Simulation summary

crystal; symmetry; case; method; result
Pt₇Sn; Fm3̄m, no. 225; Pt_Sn[0] defect, 32-atom supercell; BEEF-vdW; DOS near E_F (about ±0.4 eV) 1.173 states/eV per atom
Ba₂SrFe₂PbO₉; P3̄m1, no. 164; -; PBEsol; "DOS near E_F (about ±0.4 eV) 0.291 states/eV per atom; electron spin polarization in an energy window around E_F -29.16 %; largest local spin magnetic moment μ_spin 2.921 μB"
Ni2B; I4/mcm; Te substituting for B, 1 in 8; HSE03; DOS near E_F (about ±0.4 eV) 0.338 states/eV per atom
A15 Mo₃Al; Pm3̄n, no. 223; Co_Mo defect, x_Co = 16.7%; LDA; "DOS near E_F (about ±0.4 eV) 0.775 states/eV per atom; electron spin polarization in an energy window around E_F 0.16 %; cell spin magnetic moment 0.270 μB; largest local spin magnetic moment μ_spin 0.228 μB"